Calculated properties

* SmHoO2Se (P21/m): DFT-r2SCAN formation energy -3.41 eV/atom
* CoFe2V3(PO4)6 (P1): r2SCAN+U formation energy -2.33 eV/atom
* Zr6Pd5Zn (P-1): DFT-r2SCAN formation energy -0.56 eV/atom
* GdPt2In (P63/mmc): DFT-r2SCAN formation energy -1.03 eV/atom
* K2PaTeO6 (P4mm): DFT-r2SCAN formation energy -2.34 eV/atom
* MoNi4Pd3 (I4/mmm): DFT-r2SCAN formation energy 0.04 eV/atom
* BaTaN2 (Cmce): DFT-r2SCAN formation energy -1.25 eV/atom
* C22H38O6 (P1): r2SCAN+rVV10 formation energy -0.26 eV/atom
* RbLiPtCl6 (P312): r2SCAN+rVV10 formation energy -1.39 eV/atom
* BaIrGe2 (Cmcm): DFT-r2SCAN formation energy -0.59 eV/atom
* CaRu2Sb2 (I4/mmm): DFT-r2SCAN formation energy -0.45 eV/atom
* Cs4ScNp3S8 (R-3m): r2SCAN+rVV10 formation energy -1.94 eV/atom
* FeSbO4 (I-4m2): r2SCAN+U formation energy -1.65 eV/atom
* K2AgNbO4 (I-4): DFT-r2SCAN formation energy -2.02 eV/atom
* Ge7Si9 (Pm): DFT-r2SCAN formation energy 0.01 eV/atom
* Rb2VBr6 (Immm): r2SCAN+U+rVV10 formation energy -1.40 eV/atom